V_O in ZrSiO4 (I41/amd) (μ_tot(q = 0) = 0 μB, μ_tot(q = -1) = 1 μB) was studied in HSE06 (remark: from an extrapolated curve; such barriers missed their lab check, and real ones can be far lower), where its classical activation energy for electron capture at charge 0, from the CC diagram equals 0.01 eV and its Marcus activation energy for electron capture by the defect in charge state 0 equals 0.02 eV. Within r²SCAN, As_O in bixbyite In2O3 (Ia-3) (spin magnetic moments of 0 and 1 μB in charge states +5 and +4, respectively, metastable in charge state +5) (remark: it has rearranged away from the named sites; one charge is never the lowest (negative U); an unsure charge correction; one vibration describes it poorly; from an extrapolated curve; such barriers missed their lab check, and real ones can be far lower) is found to have a classical activation energy for electron capture at charge +5, from the CC diagram of 0.23 eV and a Marcus activation energy for electron capture by the defect in charge state +5 of 0.05 eV. Si on Hf's site in HfO2 (Pca21) (net spin 1 μB at charge -1 and 0 μB at charge -2) was studied in HSE06 (remark: such barriers missed their lab check, and real ones can be far lower), where its classical activation energy for electron capture at charge -1, from the CC diagram equals 0.00 eV and its Marcus activation energy for electron capture by the defect in charge state -1 equals 0.01 eV. Fe_i in corundum (Al2O3) (spin magnetic moments of 0 and 1 μB in charge states +2 and +1, respectively, metastable in charge state +1) was studied in DD-r2SCAN (remark: the spin is unsure; a lower electronic state was found; a real capture probably passes through an excited state; from an extrapolated curve; such barriers missed their lab check, and real ones can be far lower), where its classical activation energy for electron capture at charge +2, from the CC diagram equals 0.84 eV. Interstitial C in monoclinic ZrO2 (P21/c) (net spin 1 μB at charge -3 and 0 μB at charge -4, in a metastable form at charge -3) was studied in HSE06 (remark: one charge is never the lowest (negative U); the same atoms are lower as another defect; the host also self-traps holes; from an extrapolated curve; such barriers missed their lab check, and real ones can be far lower), where its classical barrier to hole trapping by the defect in charge state -4, from configuration-coordinate curves equals 2.05 eV. Within r²SCAN, Zn_Hf in ordered Hf0.5Zr0.5O2 (Pc) (μ_tot(q = 0) = 0 μB, μ_tot(q = -1) = 1 μB) (remark: one charge is never the lowest (negative U); one vibration describes it poorly; the host also self-traps holes; from an extrapolated curve; such barriers missed their lab check, and real ones can be far lower) is found to have a classical barrier to hole trapping by the defect in charge state -1, from configuration-coordinate curves of 0.44 eV. Within r²SCAN, Ge on Ga's site next to Mn on Ga's site in wurtzite GaN (P63mc) (net spin 4 μB at charge +1 and 5 μB at charge 0) (remark: such barriers missed their lab check, and real ones can be far lower) is found to have a classical activation energy for electron capture at charge +1, from the CC diagram of 0.20 eV, a Marcus activation energy for electron capture by the defect in charge state +1 of 0.23 eV and an activation barrier for capture of a hole at charge 0, Marcus model of 0.07 eV. Within HSE06, Re on Sn's site in rutile SnO2 (P42/mnm) (net spin 2 μB at charge +1 and 3 μB at charge 0) (remark: such barriers missed their lab check, and real ones can be far lower) is found to have a classical activation energy for electron capture at charge +1, from the CC diagram of 0.08 eV, a Marcus activation energy for electron capture by the defect in charge state +1 of 0.08 eV and an activation barrier for capture of a hole at charge 0, Marcus model of 0.70 eV.